Calculated properties

Compound  Symmetry  System  Method  Maximum stable charge state [e]  Lowest stable charge state [e]
AlInP2  P-4m2  Pd_{Al} center  DD-RSH-CAM  1  -2